{"formula": "SrCa2O3", "sg": "P-3m1", "case": "(10-10) surface, 12.0 Å film", "xc": "TPSS", "remark": "doubtful: it includes the strain energy of another functional's geometry", "surface formation energy [J/m²]": 1.87}
{"formula": "Y4Ga2Sn3Ge", "sg": "Cm", "xc": "MACE-MPA-0 (machine-learned potential)", "mean atomic volume [Å³ per atom]": 24.9}